DFT results

DFT (LDA) run on RbGaCuAs2 in P-4m2, pressure: 4 GPa (remark: doubtful) finished: average DOS within approximately ±0.2 eV of the Fermi level = 0.195 states/eV per atom
DFT (LDA) run on HfTaW2Mo2 in Imm2 finished: average DOS within approximately ±0.2 eV of the Fermi level = 0.532 states/eV per atom
DFT-r2SCAN run on Mn3ZnN in Pm-3m (remark: not the ground state) finished: average DOS within approximately ±0.2 eV of the Fermi level = 0.471 states/eV per atom, spin polarisation near the Fermi level = -27.76 %, largest local spin magnetic moment μ_spin = 3.210 μB; vs measured: ordered moment 0.617 μB (cubic, for Mn, 4.2 K, Mn I site)
r²SCAN+rVV10 run on PbZnSe2 in R-3m (remark: doubtful) finished: average DOS within approximately ±0.2 eV of the Fermi level = 0.029 states/eV per atom
DFT-PBE run on SnZn2Se3 in Immm finished: average DOS within approximately ±0.2 eV of the Fermi level = 0.228 states/eV per atom
DFT-PBEsol run on TaSi4C5 in P3m1 finished: average DOS within approximately ±0.2 eV of the Fermi level = 0.280 states/eV per atom
LAK run on anti-CdI2-type Ta2C finished: average DOS within approximately ±0.2 eV of the Fermi level = 0.207 states/eV per atom, average electron speed at the Fermi level = 5.515 10⁵ m/s
DFT-PBE run on Ti3Hf2C2N3 in I4/mmm, under biaxial strain of +1.6% in the (001) plane finished: average DOS within approximately ±0.2 eV of the Fermi level = 0.371 states/eV per atom, ΔE vs. the undeformed cell = 8.988 meV/atom, average in-plane stress (tensile positive) = 8.220 GPa
DFT-PBE run on CoPdSi2 in P2_1, +1.5% [010] uniaxial strain finished: average DOS within approximately ±0.2 eV of the Fermi level = 0.424 states/eV per atom
DFT-PBEsol run on AlB4N3Sb2 in Cm finished: average DOS within approximately ±0.2 eV of the Fermi level = 0.237 states/eV per atom
PBE+D3(BJ) run on TaWS2Se2 in P3m1, pressure: 1.5 GPa finished: average DOS within approximately ±0.2 eV of the Fermi level = 0.430 states/eV per atom
DFT-r2SCAN run on PtZnGe2 in P-3m1 finished: average DOS within approximately ±0.2 eV of the Fermi level = 0.408 states/eV per atom, average electron speed at the Fermi level = 7.979 10⁵ m/s
DFT-PBEsol run on Ta2Nb3C5 in C2/m, on the lattice of Ta2Nb3N5 finished: average DOS within approximately ±0.2 eV of the Fermi level = 0.319 states/eV per atom
DFT-PBE run on Ni4AuCuSn2 in Amm2 finished: average DOS within approximately ±0.2 eV of the Fermi level = 0.582 states/eV per atom
DFT-r2SCAN run on Sb2S2Te in I4/mmm (remark: doubtful) finished: average DOS within approximately ±0.2 eV of the Fermi level = 0.115 states/eV per atom
LDA+SOC run on PdAu2In2Sb in P-4m2 finished: average DOS within approximately ±0.2 eV of the Fermi level = 0.379 states/eV per atom
LDA (VWN) run on Ni2Ge in P6_3/mmc, pressure: 4.5 GPa finished: average DOS within approximately ±0.2 eV of the Fermi level = 0.597 states/eV per atom
DFT-PBE run on TiWRh3Co3 in P-4m2 finished: average DOS within approximately ±0.2 eV of the Fermi level = 0.778 states/eV per atom
DFT-r2SCAN run on ordered Hf0.5Ti0.5MoC2 in C2/m, -3% [010] uniaxial strain finished: average DOS within approximately ±0.2 eV of the Fermi level = 0.257 states/eV per atom, ΔE vs. the undeformed cell = 16.16 meV/atom, stress along the uniaxial loading direction (positive for tension) = -16.47 GPa
vdW-DF run on Hf2CSi in Pmmn finished: average DOS within approximately ±0.2 eV of the Fermi level = 0.262 states/eV per atom
rSCAN run on HfSeTe in P3m1 finished: average DOS within approximately ±0.2 eV of the Fermi level = 0.140 states/eV per atom
DFT-PBE run on ordered Au2Ge1.5Si1.5 in P-6m2, constrained to the Pt4Ge3Si3 lattice finished: average DOS within approximately ±0.2 eV of the Fermi level = 0.371 states/eV per atom
optB88-vdW run on CaLaBi2O6 in Fm-3m (remark: doubtful) finished: average DOS within approximately ±0.2 eV of the Fermi level = 0.561 states/eV per atom
DFT (LDA) run on NiO in Fm-3m (remark: not the ground state) finished: average DOS within approximately ±0.2 eV of the Fermi level = 0.887 states/eV per atom, average electron speed at the Fermi level = 4.269 10⁵ m/s, largest local spin magnetic moment μ_spin = 0.001 μB; vs measured: ordered moment 2 μB (for Ni, bulk)
DFT-PBEsol run on Hf2Ti2C3N in R-3m, -1% biaxial strain in the (0001) plane finished: average DOS within approximately ±0.2 eV of the Fermi level = 0.147 states/eV per atom, ΔE vs. the undeformed cell = 4.168 meV/atom, average in-plane stress (tensile positive) = -6.084 GPa
DFT (LDA) run on ordered CuMnAs0.5Sb0.5 in P4mm, -1.2% [001] uniaxial strain (remark: not the ground state) finished: average DOS within approximately ±0.2 eV of the Fermi level = 0.572 states/eV per atom, spin polarisation near the Fermi level = -40.26 %, largest local spin magnetic moment μ_spin = 3.933 μB
revPBE run on hcp Al finished: average DOS within approximately ±0.2 eV of the Fermi level = 0.420 states/eV per atom, average electron speed at the Fermi level = 14.75 10⁵ m/s, G_Hill = 24.06 GPa, aggregate Young's modulus Y (VRH) = 65.39 GPa, elastic stiffness constant C11 = 129.8 GPa, elastic stiffness constant C12 = 62.28 GPa; vs measured: Al (Fm-3m): shear modulus 24.5 GPa, Young's modulus 70 GPa (bulk)
DFT-PBE run on Ba2SiVS6 in P-3m1, constrained to the Ba2TiVS6 lattice finished: average DOS within approximately ±0.2 eV of the Fermi level = 0.401 states/eV per atom
DFT (LDA) run on Ag3Cu3Sn2 in Pm, under biaxial strain of +2.4% in the (001) plane, other dimensions fixed finished: average DOS within approximately ±0.2 eV of the Fermi level = 0.254 states/eV per atom
r²SCAN+rVV10 run on ordered Mg0.5Cd0.25Zn0.25Se in P4/mmm (remark: doubtful) finished: average DOS within approximately ±0.2 eV of the Fermi level = 0.063 states/eV per atom
DFT-PBE run on WPtSi in Cmcm finished: average DOS within approximately ±0.2 eV of the Fermi level = 0.643 states/eV per atom
DFT-PBEsol run on MnCrO4, free-standing 2D crystal finished: average DOS within approximately ±0.2 eV of the Fermi level = 0.428 states/eV per atom, spin polarisation near the Fermi level = 100 %